First-principles data

* ZrN (#225), Ru in solid solution, rich limits set by the pure elements or spontaneous vacancies, ignoring other compounds: r2SCAN (remark: this method missed its lab check; this route is in doubt) Q (V_Zr mechanism, equilibrium, Zr-rich, from the most stable site) 5.56 eV, equilibrium activation energy for diffusion by the Zr vacancy mechanism, relative to its most stable site (N-rich limit) 2.53 eV